compound	system	functional	remark	ΔE for removal of neutral Cl to infinity (all atoms frozen) [eV]
Si(111), with one Cl on each top Si atom	recoil ejection of Cl from the surface, kick 25° from the outward normal at a random open azimuth to the Cl atom, which has 1 Cl-Si bond to the surface and is outermost, 1.15 nm² cell at 0 K	r2SCAN	this method missed its lab check on differences between elements' cohesive energies	4.02